First-principles data

With HSE, we obtain for Ba2MnTeO6 [P4/mmm] (33% unlike-species pairs, P4/mmm ordering) (remark: doubtful: it includes the strain energy of another functional's geometry) an energy relative to the ordered Fm-3m structure of 148.7 meV/atom. With GGA-PBEsol, we obtain for Sr2HgGe [P4/mmm] (33% unlike-species pairs, P4/mmm ordering) (remark: doubtful) an energy relative to the ordered Fm-3m structure of 62.02 meV/atom. With WC, we obtain for Sr2AgBi [Pm-3m] (remark: doubtful: it includes the strain energy of another functional's geometry) an energy relative to the ordered Fm-3m structure of 78.50 meV/atom. With M06-SX, we obtain for Ba2UCrO6 [P4/mmm] (P4/mmm order with 33% unlike pairs) (remark: doubtful: it includes the strain energy of another functional's geometry) an energy relative to the ordered Fm-3m structure of 69.67 meV/atom. With SevenNet-0 (machine-learned potential), we obtain for CrAlF6 [P4/mmm] (67% unlike-species pairs, P4/mmm ordering) an energy relative to the ordered Fm-3m structure of 7.216 meV/atom. With PET-OMat-S (machine-learned potential), we obtain for ordered Hf3Zr0.5Ti0.5N [P4/mmm] (67% unlike-species pairs, P4/mmm ordering) an energy relative to the ordered Fm-3m structure of -3.050 meV/atom. With HSE, we obtain for Rh2AgGe [P4/mmm] (P4/mmm order with 67% unlike pairs) (remark: doubtful: it includes the strain energy of another functional's geometry) an energy relative to the ordered Fm-3m structure of 87.77 meV/atom. Calculations on CrPt6Cu [P4/mmm] (P4/mmm order with 67% unlike pairs) with GGA-PBEsol (remark: doubtful) yield an energy relative to the ordered Fm-3m structure of -10.19 meV/atom. With RPA@PBEsol, we obtain for VCo2Ga [P4/mmm] (67% unlike-species pairs, P4/mmm ordering) (remark: doubtful: it includes the strain energy of another functional's geometry) an energy relative to the ordered Fm-3m structure of 142.7 meV/atom. With GGA-PBEsol, we obtain for Cs2KYBr6 [P4/mmm] (33% unlike-species pairs, P4/mmm ordering) an energy relative to the ordered Fm-3m structure of 92.27 meV/atom. Calculations on Pt6AlIn [P4/mmm] (P4/mmm order with 33% unlike pairs) with RPA@r²SCAN yield an energy relative to the ordered Fm-3m structure of -20.24 meV/atom.